Compound, Space group, Functional, Result
AlB3Sb2As2, #8, PET-OMat-S (machine-learned potential), "VRH shear modulus G 50.71 GPa; polycrystalline Young's modulus (Hill) 127.3 GPa; maximum zone-centre vibrational frequency of the computational cell 599.3 cm^-1; enthalpy of mixing ΔH_mix from the Cm end members AlB3As4 and AlB3Sb4 77.43 meV/atom; Poisson's ratio ν_H in the Hill approximation 0.255; hardness (Vickers, empirical estimate) 7.657 GPa"
PdAu2Ga, #69, PET-OMat-S (machine-learned potential), VRH shear modulus G 22.54 GPa; polycrystalline Young's modulus (Hill) 63.81 GPa; Poisson's ratio ν_H in the Hill approximation 0.415; longitudinal sound velocity v_l (polycrystalline) 3.317 km s⁻¹; v_t (polycrystal) 1.263 km s⁻¹; Debye characteristic temperature from elastic data 166.7 K
MgZr2Au, #99, PET-MAD-S 1.6 (machine-learned potential), VRH shear modulus G 30.27 GPa; polycrystalline Young's modulus (Hill) 80.18 GPa; elastic stiffness coefficient c11 110.5 GPa; elastic stiffness coefficient c12 42.02 GPa; elastic stiffness coefficient c13 71.05 GPa; elastic stiffness coefficient c33 101.4 GPa
ZnAlGaSe3Te, P1, PET-OMAD-S (machine-learned potential), VRH shear modulus G 23.96 GPa; polycrystalline Young's modulus (Hill) 59.53 GPa; maximum zone-centre vibrational frequency of the computational cell 353.0 cm^-1; enthalpy of mixing ΔH_mix from the P1 end members ZnAl2Se3Te and ZnGa2Se3Te 2.169 meV/atom; Poisson's ratio ν_H in the Hill approximation 0.242; longitudinal sound velocity v_l (polycrystalline) 3.764 km s⁻¹
Ga2Al3P3Bi2, #44, PET-OMAD-S (machine-learned potential), VRH shear modulus G 31.63 GPa; polycrystalline Young's modulus (Hill) 80.63 GPa; Poisson's ratio ν_H in the Hill approximation 0.275; longitudinal sound velocity v_l (polycrystalline) 4.499 km s⁻¹; v_t (polycrystal) 2.507 km s⁻¹; Debye characteristic temperature from elastic data 287.6 K
HfPtNiIn, #216, PET-OMat-S (machine-learned potential), VRH shear modulus G 32.75 GPa; polycrystalline Young's modulus (Hill) 91.99 GPa; elastic stiffness coefficient c11 173.8 GPa; elastic stiffness coefficient c12 154.0 GPa; elastic stiffness coefficient c44 68.75 GPa; Poisson's ratio ν_H in the Hill approximation 0.405
Nb2Ti2CN3, #10, SevenNet-0 (machine-learned potential), VRH shear modulus G 113.1 GPa; polycrystalline Young's modulus (Hill) 297.6 GPa; Poisson's ratio ν_H in the Hill approximation 0.316; longitudinal sound velocity v_l (polycrystalline) 7.937 km s⁻¹; v_t (polycrystal) 4.117 km s⁻¹; Debye characteristic temperature from elastic data 627.7 K
AlGaB2Sb3As, #6, SevenNet-l3i5 (machine-learned potential), "VRH shear modulus G 25.94 GPa; polycrystalline Young's modulus (Hill) 67.96 GPa; maximum zone-centre vibrational frequency of the computational cell 522.8 cm^-1; enthalpy of mixing ΔH_mix from the Pm end members AlB3Sb3As and AlGa3Sb3As 66.16 meV/atom; Poisson's ratio ν_H in the Hill approximation 0.310; hardness (Vickers, empirical estimate) 3.916 GPa"